Calculated properties

Compound, System, Method, Remark, Result
amorphous phase of In-Ga-Zn-O with 5:1:6 cation stoichiometry, "O atom (bonded to 1 In, 1 Ga and 2 Zn; 2.63 Å from the defect) at an O vacancy (charge 0; the missing O was bonded to 1 In, 1 Ga and 2 Zn; nearest metals Ga at 1.4 Å, Zn at 1.6 Å, Zn at 1.7 Å, In at 2.7 Å and Zn at 3.3 Å)", r2SCAN, not checked against measurements; a learned potential made the glass; with the core hole its sign may differ, initial-state O 1s binding-energy shift (relative to its element's mean in the defect-free film) 0.27 eV; initial-state O 1s binding-energy shift (relative to the same atom without the defect) 0.14 eV
solid Os(tfac)2(CO)2, "molecular crystal, P1̄, Z = 2 per primitive cell, hypothetical packing taken from the Ru analogue, ordered model of a disordered structure", PBE0-D4//rev-vdW-DF2, the same calculation in rev-vdW-DF2 missed its lab check on differences between like compounds, sublimation enthalpy at 298 K 94.6 kJ/mol
"Si dangling bond with mixed back-bonding (two O, one Si) near SiO₂-covered Si(111)", "1.4 Å into the amorphous SiO2 from interface 1, total charge 0, reaction: Si• + H2O → Si-OH + H", HSE06, "one path at one site in one model; the bonds that change differ from those named; the released atom ends up bonded, not free; an end point may not be fully relaxed; only one step of a longer route, starting from an intermediate; not checked against measurements", energy of the transition state relative to the neutral dangling bond alone and H2O in the gas -0.29 eV
sapphire (Al₂O₃), "substitutional Si impurity at the Al site complexed with a substitutional Zr impurity at the Al site, charge +1, spin 1/2, about C1 symmetry, nucleus: Al with 6 O at 1.84 to 1.98 Å, 3.57 Å from the atom with the most spin", HSE06, this charge is never the stable one, net spin on the atom (in its Voronoi cell) 0.002 electrons; net s spin on the atom (in its PAW sphere) 0.001 electrons; net p spin on the atom (in its PAW sphere) 0.001 electrons
the aqueous cleavage of the Si-Si bond of Si(OH)3-Si(OH)3 (a cluster model of silicon) by water, "3 further explicit waters, in pure water, associative path", ωB97M-V/SMD//B3LYP-D4, "this method missed its lab check; in ωB97M-V/SMD it lies below a neighboring minimum, so is no barrier from that side", "Gibbs energy of the first transition state relative to the separated reactants (Si-O forms and 2 H transfers, 25 °C) 82.9 kJ/mol"
"thermal ALD of TaN on N-terminated ε-TaN(10-11) from Ta(CH3)3Cl2, then NH3, then H2", "doses: 10 Pa for 2 s then 100 Pa for 10 s then 100 Pa for 10 s, with 5 s purges", a mean-field microkinetic model on rev-vdW-DF2 (worse than guessing on published processes), "this model missed its lab check; the model lacks some of a nitride's states, so a lack of growth may be false; growth from the precursor alone may be false; the model has no sink for the precursor's carbon, so any that stays limits growth; the precursor may go on decomposing, so the real window may end far lower; the film may be impure; by-products leave only because the model's crowding weakens their binding; a dose's limit may be the assumed depth at some temperatures; near this end, the deposit is partly or wholly a higher nitride", lowest temperature of the ALD window (scanned from 50 to 400 °C) 275 °C
"third transition state in the aqueous cleavage of the Si-Si bond of SiF2-Si on an edge of a ten-atom cage cut from silicon and capped with H, as on a (100) face (a cluster model of silicon) by F⁻ with NH4⁺", "3 further explicit waters, etchant at 1 mol/L, its parts already together, associative path; at this point: Si-O forms", ωB97M-V/SMD//B3LYP-D4, -, intrinsic atomic orbital charge on the central Si 1.66 e; intrinsic atomic orbital charge on the leaving Si -0.42 e; Si-O Wiberg bond order (forming bond) 0.23
non-polar orthorhombic (Pbcn) Hf0.5Zr0.5O2 with C on 3.12% of the anion sites and compensating vacancies on 3.12% of the O sites, "cell and ions relaxed to zero stress, single Hf₁₆Zr₁₆C₂O₆₀ SQS cell", r2SCAN+rVV10, -, effective coordination number of Hf 5.6; mean bond length of Hf 2.086 Å; effective coordination number of Zr 5.7; mean bond length of Zr 2.098 Å; effective coordination number of O 2.9; mean bond length of O 2.089 Å
Si diffusion along the coherent interface of Rh(111) with Ru(0001), "near-coincidence match 1:1, rotated through 0°, Ru layer strained in plane by -0.6% and -0.6%", RPBE, the same calculation in r2SCAN missed its lab check; an idealized interface, energy of the substitutional Si above the most stable state of Si there 0.00 eV; energy of the pair of substitutional Si and a vacancy on Rh sites above the most stable state of Si there 1.53 eV
the third intermediate in the aqueous cleavage of the Zr-O bond of Zr(OH)3-OZr(OH)3 (a cluster model of ZrO2) by HF2⁻, "1 further explicit water, etchant at 1 mol/L, a path on which the metal first binds the new group; at this point: with the bond whole and a new group other than water on the metal", B3LYP-D4/C-PCM, -, Zr-O distance (bond to the leaving group) 2.157 Å
H-capped In₀.₅Ga₀.₅P(001)-2×2, "reaction SiH4(g) + H* → SiH3* + H2(g) (exchange with a surface group; the molecule's H atom bonds to the surface group's H atom, and the rest of the molecule stays on the surface) at a surface P atom, one hydrogen bonded to each dimer, in-plane cell area 1.28 nm²", ωB97M-V//r2SCAN+rVV10, not checked against measurements; one random arrangement of the alloy, "reaction energy (from the separated reactants to the separated products) -0.10 eV; reaction energy (from the separated reactants to the separated products, at the best site found) -0.28 eV; reaction energy (from the separated reactants to the adsorbed products, before desorption) -0.15 eV; desorption energy of the gaseous product 0.04 eV"
hydrolysis of the Si-Si bond in SiH₂(SiH₃)-SiH₃ (a cluster model of silicon) in aqueous solution, "no further explicit waters, etchant at 1 mol/L, direct path with no adduct", r2SCAN-D4/SMD//B3LYP-D4, this method missed its lab check, "Gibbs energy barrier at 25 °C (largest rise from the reactants or any minimum reached first) 175.7 kJ/mol; log10 of the Eyring rate per bond in s⁻¹ (25 °C, in pure water) -18.0"